First-principles data

A W atom (in C5O5W; bonded to 5 C, and to Ti of the surface) of the adsorbed product of the step W(CO)6 → W(CO)5* + CO* on TiN(100) (clean surface) (surface coverage 0.86 nm⁻²) was studied in r2SCAN on r2SCAN+rVV10 geometries (remark: the program warned about the relaxation's electronic state; the product may have lower forms), where its Bader charge on W in the ground state equals 1.38 e, its Bader atomic charge q(W) in the core-hole final state, hole charge counted equals 1.05 e and its number of electrons gained by the adsorbate on core-hole formation from Bader analysis, which overestimates the charge transfer equals 0.64.
one excess W atom in amorphous carbon hydrogenated to 36 at.% H (q = +2, average of the lowest-energy sites of the cells) was studied in r²SCAN (remark: the glass is a bond-switching model; an electronic state is unsure), where its Bader charge of W equals 1.54 e and its total magnetic moment equals 1 μ_B.
Within r²SCAN, W migration by the vacancy mechanism in TaN [P-62m] (on Ta's site, paired with a vacancy of Ta) is found to have a QTAIM charge of W in the ground-state configuration of 0.88 e, a magnetic moment of W in the lowest-energy state of 0 μ_B, a relaxation volume in the lowest-energy state of -5.1 Å3 and a minimum W-N distance in the ground state of 1.98 Å.
Within r²SCAN, an added W atom in a-HfAl₂O₅ (q = +4, average of the lowest-energy sites of the cells) (remark: a learned potential made the glass) is found to have a Bader charge of W of 2.35 e and a total magnetic moment of 0.0 μ_B.
Within r2SCAN on r2SCAN+rVV10 geometries, a W atom (in Cl5W; bonded to 5 Cl, and to Co and Si of the surface) of reacted WCl6 (split into Cl5W (on Co and Si) and Cl (on Si)) on clean Si-Co-Si trilayer-terminated CoSi₂(111) (surface coverage 0.91 nm⁻²) (remark: other products may be lower) is found to have a Bader charge on W in the ground state of 1.81 e, a Bader atomic charge q(W) in the core-hole final state, hole charge counted of 1.32 e and a number of electrons gained by the adsorbate on core-hole formation from Bader analysis, which overestimates the charge transfer of 1.29.
A W atom (in F4W; bonded to 4 F, and to 3 O of the surface) of the adsorbed product of the step O-H* + O-WF5* → (O)2WF4* + HF (earlier: WF6 binds at O-H and loses F as HF) on hydroxylated α-Al2O3(0001), with 15.3 bridging OH per nm² (coverage 0.73 per nm²) was studied in r2SCAN on r2SCAN+rVV10 geometries (remark: the product may have lower forms; less sure, as electrons probably drifted into a level that the hole pulls down), where its Bader atomic charge q(W) in the core-hole final state, hole charge counted equals 3.07 e and its number of electrons gained by the adsorbate on core-hole formation from Bader analysis, which overestimates the charge transfer equals 0.73.